Calculated properties

Compound, Space group, Method, Volume [Å³ per atom]
InGaP2, P3m1, GFN1-xTB (tight binding), 24